crystal  symmetry  theory  result
La5Ga2Te  I4/mcm  r²SCAN  hydrostatic bulk modulus 41.3 GPa
TiNbPd14  P4/mmm  r²SCAN  formation energy -0.32 eV/atom